First-principles data

When the 197Au Mössbauer effect in monoclinic Rb₂AuI₈ in C2/m is calculated with r²SCAN+rVV10, the QS(Au) is 1.74 mm/s, the EFG tensor eigenvalue V_zz for Au is 16.4 ×10²¹ V/m² and the Au quadrupolar asymmetry parameter η_Q is 0.08.
When the 197Au Mössbauer spectrum of AuIn2Ga in R3m is calculated with DFT (r2SCAN), the QS(Au) is 0.99 mm/s, the EFG tensor eigenvalue V_zz for Au is 9.34 ×10²¹ V/m² and the Au quadrupolar asymmetry parameter η_Q is 0.00.
When the 193Ir Mössbauer effect in monoclinic BaSr₂Ir in Cm is calculated with r²SCAN+rVV10, the QS(Ir) is -0.80 mm/s, the EFG tensor eigenvalue V_zz for Ir is -5.11 ×10²¹ V/m² and the Ir quadrupolar asymmetry parameter η_Q is 0.34.
When the 197Au Mössbauer effect in orthorhombic KZnAuSe₂ in Cmme is calculated with r²SCAN+rVV10, the QS(Au) is -4.99 mm/s, the EFG tensor eigenvalue V_zz for Au is -43.3 ×10²¹ V/m² and the Au quadrupolar asymmetry parameter η_Q is 0.74.
When the 197Au Mössbauer effect in orthorhombic Sr₂NiAuIn₄ in Amm2 is calculated with DFT (r2SCAN), the QS(Au) is 1.02 mm/s, the EFG tensor eigenvalue V_zz for Au is 9.10 ×10²¹ V/m² and the Au quadrupolar asymmetry parameter η_Q is 0.61.
When the 197Au Mössbauer effect in tetragonal La₅Cu₄AuAl₁₅ in I4mm is calculated with DFT (r2SCAN), the QS(Au) is 0.06 mm/s.
When the 193Ir Mössbauer effect in orthorhombic La₃MgIr₂ in Ibam is calculated with DFT (r2SCAN), the QS(Ir) is -3.70 mm/s, the EFG tensor eigenvalue V_zz for Ir is -21.8 ×10²¹ V/m² and the Ir quadrupolar asymmetry parameter η_Q is 0.79.
We ran DFT (r2SCAN) on the 197Au Mössbauer effect in tetragonal Ta₂RhAu in I4/mmm and found that its QS(Au) is -1.48 mm/s, its EFG tensor eigenvalue V_zz for Au is -14.0 ×10²¹ V/m² and its Au quadrupolar asymmetry parameter η_Q is 0.00.
When the 197Au Mössbauer effect in tetragonal Cu₂Au₂Sn in P4/mbm is calculated with DFT (r2SCAN), the QS(Au) is 1.31 mm/s, the EFG tensor eigenvalue V_zz for Au is 12.2 ×10²¹ V/m² and the Au quadrupolar asymmetry parameter η_Q is 0.27.
We ran DFT (r2SCAN) on the 197Au Mössbauer spectrum of Fe4Pt5Au in P4/mmm and found that its QS(Au) is 0.24 mm/s, its EFG tensor eigenvalue V_zz for Au is 2.24 ×10²¹ V/m² and its Au quadrupolar asymmetry parameter η_Q is 0.00.
When the 197Au Mössbauer spectrum of AuGe5Se4 in I4/mmm is calculated with DFT (r2SCAN), the QS(Au) is -0.24 mm/s.
We ran DFT (r2SCAN) on the 193Ir Mössbauer effect in monoclinic La₄IrSn in C2/c and found that its QS(Ir) is 4.53 mm/s, its EFG tensor eigenvalue V_zz for Ir is 27.3 ×10²¹ V/m² and its Ir quadrupolar asymmetry parameter η_Q is 0.69.